PBE0-D3(BJ)//ωB97X-D3(BJ) run on gas-phase ion-pair formation e⁻ + Si(GeH3)(OMe)3 → Si(OMe)3⁺ + GeH3⁻ + e⁻ (remark: not checked against measurements) finished: thermochemical threshold E_th(0 K) = 7.81 eV